Simulation summary

compound	space group	system	functional	remark	result
antimonselite (antimony selenide)	-	arsenic-for-selenium substitution, at the 4c position, 5 × Sb at ⟨d⟩ = 3.00 Å, Δμ = 0 for every species exchanged, relative to its elemental phase	rev-vdW-DF2 with HSE06 band edges	not checked against measurements	energy of defect formation with the Fermi level at the gap centre 0.99 eV; ground-state defect charge for E_F − E_V = E_g/2 -1 e
zincblende gallium antimonide	F-43m	gold interstitial, Δμ_i = 0 for all elements, relative to the elemental phases	rev-vdW-DF2 with HSE06 band edges	an unsure finite-size correction; a lower state may be missing; not checked against measurements	energy of defect formation with the Fermi level at the gap centre 1.77 eV; ground-state defect charge for E_F − E_V = E_g/2 1 e
t-hafnium oxide	-	iridium-for-hafnium substitution, Δμ_i = 0 for all elements, relative to the elemental phases	rev-vdW-DF2 with HSE06 band edges	not checked against measurements	energy of defect formation with the Fermi level at the gap centre 10.38 eV; ground-state defect charge for E_F − E_V = E_g/2 -1 e
sphalerite zinc selenide	-	rhenium-for-zinc substitution, Δμ_i = 0 for all elements, relative to the elemental phases	rev-vdW-DF2 with HSE06 band edges	not checked against measurements	energy of defect formation with the Fermi level at the gap centre 4.38 eV; ground-state defect charge for E_F − E_V = E_g/2 1 e
rocksalt lead sulfide	-	chlorine interstitial, Δμ_i = 0 for all elements, relative to the elemental phases	HSE06	a lower state may be missing; the guest may have taken a host atom's site; not checked against measurements	energy of defect formation with the Fermi level at the gap centre 0.91 eV; ground-state defect charge for E_F − E_V = E_g/2 1 e; defect formation energy ΔH_D,q (q = +1, E_F = E_V) 0.50 eV
cubic aluminum antimonide (AlSb)	F-43m	iodine-for-antimony substitution, Δμ_i = 0 for all elements, relative to the elemental phases	HSE06	not checked against measurements	energy of defect formation with the Fermi level at the gap centre 1.83 eV; ground-state defect charge for E_F − E_V = E_g/2 2 e; defect formation energy ΔH_D,q (q = +2, E_F = E_V) 0.07 eV; defect formation energy ΔH_D,q (q = 0, E_F = E_V) 2.46 eV; defect formation energy ΔH_D,q (q = -2, E_F = E_V) 5.96 eV
tellurantimony (antimony telluride)	-	tantalum-for-antimony substitution, Δμ_i = 0 for all elements, relative to the elemental phases	HSE06	an unsure finite-size correction; a hybrid suits this metal reservoir poorly; not checked against measurements	energy of defect formation with the Fermi level at the gap centre -0.02 eV; defect formation energy ΔH_D,q (q = +2, E_F = E_V) -0.50 eV; defect formation energy ΔH_D,q (q = +1, E_F = E_V) -0.21 eV
zircon-type ZrSiO4	-	ruthenium-for-zirconium substitution, at the chemical-potential limit giving the lowest formation energy, Δμ(Ru) = -1.39 eV, Δμ(Zr) = -9.29 eV (elemental references)	r²SCAN with HSE06 band edges	not checked against measurements	energy of defect formation with the Fermi level at the gap centre 2.77 eV
InAlP2	P-4m2	C on In's site, with the pure elements as reservoirs	rev-vdW-DF2 with HSE06 band edges	not checked against measurements	energy of defect formation with the Fermi level at the gap centre 4.01 eV; ground-state defect charge for E_F − E_V = E_g/2 1 e
Aurivillius-phase strontium bismuth tantalate	Cmc21	magnesium-for-bismuth substitution, Δμ_i = 0 for all elements, relative to the elemental phases	rev-vdW-DF2 with HSE06 band edges	not checked against measurements	energy of defect formation with the Fermi level at the gap centre -1.63 eV; ground-state defect charge for E_F − E_V = E_g/2 -1 e
triclinic Ge4SeS3	P-1	chromium interstitial, ordered alloy, chemical potentials referenced to the elemental phases	rev-vdW-DF2 with HSE06 band edges	a lower state may be missing; not checked against measurements	energy of defect formation with the Fermi level at the gap centre 1.48 eV; ground-state defect charge for E_F − E_V = E_g/2 0.00 e
cubic GaAl3P4	P-43m	tungsten interstitial, ordered alloy, chemical potentials referenced to the elemental phases	rev-vdW-DF2 with HSE06 band edges	a lower state may be missing; not checked against measurements	energy of defect formation with the Fermi level at the gap centre 4.19 eV; ground-state defect charge for E_F − E_V = E_g/2 1 e
B1 lead selenide	-	zinc interstitial, Δμ_i = 0 for all elements, relative to the elemental phases	rev-vdW-DF2 with HSE06 band edges	a lower state may be missing; not checked against measurements	energy of defect formation with the Fermi level at the gap centre 0.63 eV; ground-state defect charge for E_F − E_V = E_g/2 2 e
tetragonal lead titanate	P4mm	calcium-for-lead substitution, Δμ_i = 0 for all elements, relative to the elemental phases	r²SCAN with HSE06 band edges	not checked against measurements	energy of defect formation with the Fermi level at the gap centre -4.30 eV; ground-state defect charge for E_F − E_V = E_g/2 0.00 e
HfZrO4	P21	K on Zr's site, an ordered alloy, with the pure elements as reservoirs	HSE06	a hybrid suits this metal reservoir poorly; not checked against measurements	energy of defect formation with the Fermi level at the gap centre 8.48 eV; ground-state defect charge for E_F − E_V = E_g/2 -3 e; defect formation energy ΔH_D,q (q = +3, E_F = E_V) 10.22 eV; defect formation energy ΔH_D,q (q = +1, E_F = E_V) 11.69 eV; defect formation energy ΔH_D,q (q = -1, E_F = E_V) 14.11 eV; defect formation energy ΔH_D,q (q = -2, E_F = E_V) 15.57 eV
tetragonal GaAlSb2	P-4m2	strontium-for-gallium substitution, ordered alloy, chemical potentials referenced to the elemental phases	HSE06	not checked against measurements	energy of defect formation with the Fermi level at the gap centre 0.68 eV; ground-state defect charge for E_F − E_V = E_g/2 -1 e; defect formation energy ΔH_D,q (q = 0, E_F = E_V) 1.04 eV; defect formation energy ΔH_D,q (q = -1, E_F = E_V) 1.23 eV
rhombohedral PZT 50/50 (Pb2ZrTiO6)	R3m	bromine-for-oxygen substitution, Wyckoff position 9b, coordinated by 1 Ti and 1 Zr at 2.05 Å on average, elemental reservoirs	HSE06	not checked against measurements	energy of defect formation with the Fermi level at the gap centre 3.39 eV; ground-state defect charge for E_F − E_V = E_g/2 1 e; defect formation energy ΔH_D,q (q = +1, E_F = E_V) 1.43 eV
tetragonal Al2SbAs	P-4m2	oxygen-for-antimony substitution, ordered alloy, chemical potentials referenced to the elemental phases	HSE06	not checked against measurements	energy of defect formation with the Fermi level at the gap centre -2.12 eV; ground-state defect charge for E_F − E_V = E_g/2 -1 e; defect formation energy ΔH_D,q (q = +1, E_F = E_V) -2.53 eV; defect formation energy ΔH_D,q (q = -1, E_F = E_V) -1.45 eV
cubic Mg3CdTe4	P-43m	iridium-for-cadmium substitution, ordered alloy, chemical potentials referenced to the elemental phases	r²SCAN+rVV10 with HSE06 band edges	not checked against measurements	energy of defect formation with the Fermi level at the gap centre 3.43 eV; ground-state defect charge for E_F − E_V = E_g/2 0.00 e